Computed values

an isolated Pd adatom on W(100) was studied in transition-state theory on PBEsol with r²SCAN+rVV10's prefactor (remark: the same calculation in r2SCAN+rVV10 missed its lab check on barriers), where its hopping rate per path in the second easiest direction at 25 °C equals 0.0014 s⁻¹, its hopping rate per path in the second easiest direction at 100 °C equals 1.5 s⁻¹, its hopping rate per path in the second easiest direction at 250 °C equals 4500 s⁻¹ and its hopping rate per path in the second easiest direction at 400 °C equals 370000 s⁻¹.
a single Sb adatom on Rh(110) was studied in transition-state theory on r²SCAN+rVV10 with PBEsol's prefactor (remark: this method missed its lab check on barriers; the slab's magnetism may be an artefact), where its hopping rate per path in the second easiest direction at 25 °C equals 8.7e-13 s⁻¹, its hopping rate per path in the second easiest direction at 100 °C equals 6.7e-08 s⁻¹, its hopping rate per path in the second easiest direction at 250 °C equals 0.025 s⁻¹ and its hopping rate per path in the second easiest direction at 400 °C equals 31 s⁻¹.
Within transition-state theory on PBEsol with r²SCAN+rVV10's prefactor, an individual Al adatom on Cu(110) at +1.5% (tensile) in-plane biaxial strain (remark: not checked against measurements) is found to have a hopping rate per path in the second easiest direction at 25 °C of 3.5e-07 s⁻¹, a hopping rate per path in the second easiest direction at 100 °C of 0.0025 s⁻¹, a hopping rate per path in the second easiest direction at 250 °C of 64 s⁻¹ and a hopping rate per path in the second easiest direction at 400 °C of 18000 s⁻¹.
Within transition-state theory on RPBE with r²SCAN+rVV10's prefactor, a single Ge adatom on Mo(211) (remark: the same calculation in r2SCAN+rVV10 missed its lab check on barriers) is found to have a hopping rate per path in the second easiest direction at 25 °C of 3.5e-13 s⁻¹, a hopping rate per path in the second easiest direction at 100 °C of 3.5e-08 s⁻¹, a hopping rate per path in the second easiest direction at 250 °C of 0.018 s⁻¹ and a hopping rate per path in the second easiest direction at 400 °C of 26 s⁻¹.